Computed values

Within r2SCAN, In-substituted Si3Ge (P-4m2, 12.5% of the Ge sublattice, dopant concentration 1.5×10²¹ cm⁻³) (ordered alloy, periodically repeated neutral dopants, lattice constants fixed at the undoped r2SCAN values, no SOC) (remark: not checked against measurements) is found to have a free-hole-to-acceptor ratio p/N_A of 1.
Within LAK on r2SCAN geometries, heavily indium-doped silicon (Fd-3m, 3.12% of sites substituted, 1.5×10²¹ cm⁻³) (neutral dopants in a periodic supercell, undoped r2SCAN lattice parameters, without SOC) (remark: not checked against measurements) is found to have a free-hole-to-acceptor ratio p/N_A of 1.